Compound & Symmetry & System & Method & Remark & Result \\
\hline
Pt$_{2}$Se$_{5}$TaTe & Cm & - & SG4 & - & density of states within about 0.4 eV of the Fermi energy 0.313 states/eV per atom \\
In$_{3}$N$_{6}$Sc$_{2}$Y & Pmm2 & P$_{\mathrm{N}}$ (site 3 of 6), 1-in-12 replacement & GGA-PBEsol & - & theoretical widest band gap in the vicinity of the Fermi level 0.442 eV; theoretical gap between the highest occupied and lowest unoccupied levels 0.442 eV \\
Mo$_{4}$Ta$_{5}$ & P-3m1 & substitutional vanadium on the Ta site (site 3 of 3), 1-in-20 replacement & SG4 & - & density of states within about 0.4 eV of the Fermi energy 0.829 states/eV per atom \\
(0001) Fr$_{2}$RbSb surface & P6$_{3}$/mmc & 12.0 Å thick & r2SCAN+D3(BJ) & - & CBM depth below vacuum 1.48 eV \\
ferroelectric LiNbO3 & R3c & Te substituting for Nb, 25% Te & HSE06 hybrid DFT & doubtful & total spin magnetic moment of the cell 1 Bohr magnetons \\
Al$_{19}$Ga$_{3}$In$_{2}$Sb$_{24}$ & P31m & pair arrangement: intermediate & MS-B86bl & doubtful: it includes the strain energy of another functional's geometry & energy change ΔE on forming the pair from isolated defects -0.016 eV \\
FeO$_{6}$Ra$_{2}$Ta & Fm-3m & N$_{\mathrm{O}}$, 1-in-24 replacement & GAM & not the ground state & total spin magnetic moment of the cell 19 Bohr magnetons; largest local magnetic moment (spin contribution) 4.007 Bohr magnetons \\
(101) CuLa$_{4}$Mg surface & P4/mmm & 10.6 Å thick & HSE06 hybrid DFT & - & density of states within about 0.2 eV of the Fermi energy 0.874 states/eV per atom \\